Calculated properties

harmonic transition-state theory on RPBE//rev-vdW-DF2 run on MoBr₄* → MoBr₃* + Br* on Mo(321) (remark: it probably has a faster way to split; further bonds break past the saddle) finished: log10 of the forward rate constant in s⁻¹ (200 °C) = 11.7, log10 of the forward rate constant in s⁻¹ (300 °C) = 11.9, log10 of the forward rate constant in s⁻¹ (400 °C) = 12.0, log10 of the backward rate constant in s⁻¹ (300 °C, per site at unit coverages) = 7.0, log10 of the reaction probability per collision from the gas (300 °C) = 0.0
harmonic transition-state theory on optB88-vdW//rev-vdW-DF2 run on reaction RuO(dmbd)* → RuO* + dmbd* on Ru(0001), dmbd: 2,3-dimethylbutadiene (remark: the same calculation in rev-vdW-DF2 missed its lab check on barriers; the barrier may be too low, as DFT didn't follow the whole path; DFT didn't follow the whole path; an earlier saddle may be higher) finished: log10 of the forward rate constant in s⁻¹ (200 °C) = 2.4, log10 of the forward rate constant in s⁻¹ (300 °C) = 3.9, log10 of the forward rate constant in s⁻¹ (400 °C) = 5.1, log10 of the backward rate constant in s⁻¹ (300 °C, per site at unit coverages) = 3.9